DFT results

r2SCAN+rVV10 gives Co3 supported on trimethylsilylated α-cristobalite SiO2(101) with OSiMe3 and OH surface densities of 2.4 and 2.4 nm⁻², respectively (most stable structure located, not reacted with the substrate) (remark: this method missed its lab check; may include a change of the surface itself; an atom lies within the surface; rests on an intact structure that is metastable against reacting with the surface; the flat form isn't level; the reference is hcp Co, though this method puts fcc lower) a formation energy per metal atom (reference: bulk metal) of 2.86 eV. hybrid DFT (HSE06) gives an O vacancy near the interface of amorphous La2O3 on amorphous SiO2 (4.0 Å into the amorphous La2O3 from interface 2, at a site bonded to 4 La) (remark: one site in one model; not converged with the cell's size; this method missed its lab check) a spacing of the (q/q−1) and (q+1/q) charge transition levels, U_eff = ε(q/q−1) − ε(q+1/q), at q = 0 of 0.47 eV and a spacing of the (q/q−1) and (q+1/q) charge transition levels, U_eff = ε(q/q−1) − ε(q+1/q), at q = -1 of 0.15 eV. ωB97M-V/SMD//B3LYP-D4 with no outer waters predicts that aqueous [Cu(C2H2N3)(C2H3N3)(H2O)3]⁺ (square pyramidal, doublet, ligand bound by 2 ring N, protonated at ring N; ligand, in any protonation state: 1,2,4-triazole) has a net atomic charge of copper from intrinsic atomic orbitals of 1.39 e, an IAO charge on the C2H2N3 ligand of -0.71 e, an IAO charge on the C2H3N3 ligand of 0.15 e, a mean IAO charge of the aqua ligands of 0.05 e, a partial charge on the most positive H atom from intrinsic atomic orbital analysis of 0.440 e and a Cu spin population of 0.72. r2SCAN+rVV10 predicts that the band of the antisymmetric La-F stretch of F bonded to three La (mixed with the antisymmetric La-F stretch of F bonded to four La; La-F stretch of F bonded to three La; 4 modes per cell) on fluorinated hexagonal La2O3(0001), with 15.0 F per nm² (lateral cell size 1.2 nm²) (remark: one of several forms of this termination; less sure, as it couples to atoms that were held) has a contribution of the assigned motion to the band of 33 %. PBE0-D3(BJ)/SMD//B3LYP-D4 predicts that the aqueous cleavage of the Si-N bond of Si(OH)3-NHSi(OH)3 (a cluster model of silicon nitride) by OH⁻ with N(CH3)4⁺ (3 further explicit waters, etchant at 1 mol/L, its parts already together, associative path) (remark: this method missed its lab check; ωB97M-V's Si-N barriers are far below those from measured etch rates) has a Gibbs free energy of activation ΔG‡ at 25 °C for the greatest climb from the reactants or any previously reached minimum of 53.7 kJ/mol and a log10 of the reaction rate per bond in 1/s from the Eyring equation at 25 °C with the preassociated etchant complex at 1 M of 3.4. r2SCAN+rVV10 gives a Si atom (bonded to 4 H, and to 2 Cu of the surface) of intact adsorbed SiH4 on Cu(100) (clean surface) (areal coverage of 0.99 per square nanometer) (remark: at best metastable, as a reacted form is lower) a minimum bond distance r_min(Si–H) of 1.49 angstrom, a maximum Si–H bond length of 1.68 angstrom, a Si(adsorbate)-Cu(surface) bond distance of 2.35 angstrom and a height z (z = 0 at the top heavy atom of the adsorbate-free surface) of 2.1 angstrom. r2SCAN+rVV10 with PBEsol's Born charges and ε∞ gives Zr-site-substituted BaZrO3 in the perovskite structure (1 Ce per 8 f.u.) (monodomain R-3 crystal, stress-free lattice, a ≤ b ≤ c in the pseudocubic frame, fixed-strain values at 0 K) (remark: this method missed its lab check) a lowest principal static k-value of 44.3, an intermediate principal static dielectric constant of 44.3 and a highest principal value of the static permittivity tensor of 54.6. RPBE on PBEsol geometries gives S_i at the pure edge dislocation, b = (1/2)⟨110⟩, in Pd in Fm-3m (dislocation with b = 1/2⟨110⟩ lying along ⟨112⟩ in the (111) slip plane, defect–image distance 9.5 Å along the line) (remark: the same calculation in r2SCAN missed its lab check in other metals) a segregation energy to the dislocation, sign chosen so that positive means attraction of 1.08 eV. DFT (r2SCAN) gives an O atom (bonded to 1 In and 2 Ga; 2.65 Å from the defect) at an O vacancy (charge 0; the missing O was bonded to 1 In, 1 Ga and 2 Zn; nearest metals In at 1.7 Å, Zn at 1.9 Å, Zn at 2.2 Å, Ga at 2.6 Å and In at 3.6 Å) in amorphous In-Ga-Zn oxide (In:Ga:Zn = 3:2:1) (remark: not checked against measurements; a learned potential made the glass; includes a lasting rearrangement of the glass; with the core hole its sign may differ) an O 1s binding energy shift without final-state effects, relative to the O average in the defect-free film of 0.41 eV and an O 1s BE shift (initial state only, same atom, defective minus pristine) of 0.34 eV. ωB97M-V/SMD//B3LYP-D4 predicts that the aqueous reaction of water with the SiO2 model cluster Si(OSiH3)(OH)2-OH that breaks the Si–O bond (in neat water with 3 additional explicit waters, associative route) (remark: this method missed its lab check) has a relative free energy of the product complex (PC) at 25 °C, with the sum of the isolated reactants set to zero of 10.5 kJ/mol. HISS predicts that the V_{O} defect in zircon (ZrSiO4) (total spin moment of 1 μB in the +1 charge state and 0 μB in the 0 charge state) (remark: one charge is never the lowest (negative U); this method missed its lab check) has a (0/+1) defect level above the top of the valence band of 3.78 eV and a (0/+1) defect level below the bottom of the conduction band of 3.63 eV. DFT (r2SCAN) gives CoAl in Pm-3m (fully relaxed (001)[100] shear deformation) (remark: run without spin, though a magnetic state lies lower at the highest stress) a bond distance r_Co–Al (bond with the largest elongation, shear strain 0%) of 2.442 angstrom, a bond distance r_Co–Al (bond with the largest elongation, shear strain 1.4%) of 2.454 angstrom, a bond distance r_Co–Al (bond with the largest elongation, shear strain 3.5%) of 2.472 angstrom, a bond distance r_Co–Al (bond with the largest elongation, shear strain 7%) of 2.503 angstrom, a bond distance r_Co–Al (bond with the largest elongation, shear strain 10.5%) of 2.537 angstrom and a bond distance r_Co–Al (bond with the largest elongation, shear strain 14%) of 2.573 angstrom.